DFT results

| compound | system | theory | remark | desorption energy of the etch product [eV] |
|---|---|---|---|---|
| α-AlF3(01-12) at its sixfold site | reaction Al(NMe2)* + 2 F* → Al vacancy + AlF2(NMe2)(g) at a top Al atom (originally bonded to 6 F), 1.92 nm² cell | rev-vdW-DF2//r²SCAN+rVV10 | not checked against measurements | 4.56 |
| CuCl(110) | reaction CuH* → Cu vacancy + CuH(g) at a top Cu atom (originally bonded to 3 Cl), 1.60 nm² cell | RPBE//r²SCAN+rVV10 | not checked against measurements; the whole slab distorted, so it may not be the real surface | 2.23 |